Crystal & Symmetry & System & Theory & Remark & Result \\
\hline
NbSeF2 & R32 & - & r2SCAN+rVV10 & - & heat of formation -2.3 eV/atom \\
Cs$_2$Au$_2$Hg & No. 139 & - & HSE06 & - & calculated electronic band gap 0.9 eV \\
Zn2Co3IrS8 & R-3m & (11-23) surface, no spin & r2SCAN & may be polar & surface energy γ 1.1 J/m2 \\
LaO(OH) & No. 11 & - & HSE06 & - & calculated direct band gap 5.63 eV \\